amorphous In-Zn oxide (In:Zn = 1:3), O atom (neighbours Zn at 1.98 Å (which has 4 O), Zn at 2.09 Å (4 O), In at 2.13 Å (5 O), In at 2.14 Å (5 O)), defect-free, quenched sample 3, rearranged to a lower form, 1 eV broadening, energy scale calibrated to ZnO's measured peak by LAK with a full core hole on r²SCAN geometries (remark: such values missed their lab check; a learned potential made the glass) -> photon energy at which the O K-edge absorption cross section first reaches 0.25 Mb 531.64 eV, absorption-weighted mean photon energy ⟨E⟩ at the O K edge from 528 to 548 eV 538.49 eV, X-ray absorption peak energy E<sub>p</sub> (O K edge, 1st of 4 peaks) 533.2 eV, absorption peak position E<sub>peak</sub> at the O K edge (peak 2 of 4) 535.1 eV, O K-edge XANES peak position (peak 3 of 4) 537.4 eV, 4th peak energy in O K-XANES (of 4 peaks) 543.3 eV
Pt adatom defect in free-standing monolayer h-BN by dielectric-dependent range-separated hybrid r²SCAN -> thermodynamically stable charge state with the Fermi level at mid-gap 0.00 e, upper limit of the stable charge-state range 1 e, lowest stable charge state -1 e
InGaZnO<sub>4</sub> quenched into the amorphous state at 270 K ps⁻¹, O atom (bonded to 1 In, 1 Ga and 1 Zn; to 2 In, 1 Ga and 1 Zn without the defect; 3.29 Å from the defect) at an O vacancy holding two H (charge 0; as two H on metals; the missing O was bonded to 2 In and 2 Zn; nearest metals Zn at 1.8 Å, Zn at 2.0 Å, In at 2.2 Å, Ga at 3.4 Å and Ga at 3.5 Å) by LAK on r²SCAN geometries (remark: such values missed their lab check; a learned potential made the glass; includes a lasting rearrangement of the glass) -> C_Q(¹⁷O) 4.11 MHz
gaseous PdO, name: palladium monoxide by B2GP-PLYP-D3(BJ)//ωB97X-D3(BJ) (remark: not checked against measurements; spin-contaminated) -> vertical EA 1.31 eV, adiabatic electron affinity E<sub>ea</sub> 1.33 eV, vertical detachment energy of the anion 1.33 eV
interstitial H in amorphous Ga-Zn oxide (Ga:Zn = 1:2), 156-atom sample no. 5, Fermi level at the conduction band minimum, against ½H2 by hybrid DFT (HSE06) (remark: a learned potential made the glass; not checked against measurements; includes a lasting rearrangement of the glass) -> most-stable-site formation energy (charge -1, OH plus two adjacent trapped electrons) -0.46 eV
gas-phase dissociative ionization e⁻ + B(tBu)Cl2 → B(tBu)Cl⁺ + Cl + 2 e⁻ by B2GP-PLYP-D3(BJ)//ωB97X-D3(BJ) (remark: not checked against measurements) -> thermodynamic energy threshold E<sub>thr</sub> at 0 K 11.49 eV
wurtzite ZnO with Li on 8.33% of the cation sites and compensating vacancies on 4.17% of the O sites, stress-free, one quasi-random Zn44Li4O46 cell, single domain by DFT (PBEsol) (remark: the same calculation in r2SCAN+rVV10 missed its lab check) -> piezoelectric modulus d<sub>33</sub> 13.1 pm/V, piezoelectric modulus d<sub>31</sub> -6.4 pm/V, piezoelectric modulus d<sub>15</sub> -14.3 pm/V, d<sub>33</sub>,f of a substrate-clamped film along the c axis 6.71 pm/V
initially bare W(110), after adsorbing 10.6 Cl per nm², removal of one surface atom as WCl5(g), 0.85 nm² cell by r²SCAN+rVV10 (remark: not checked against measurements; an upper bound) -> removal energy at the easiest site found, with any ligands taken from the surface 8.24 eV